Calculated properties

H2Pb2SOI2 (Cm) was studied in r2SCAN+rVV10 (remark: doubtful: the cell and its end members may not have kept one structure), where its ΔE_mix vs. C2/m HPbOI and C2/m HPbSI equals 51.56 meV atom⁻¹.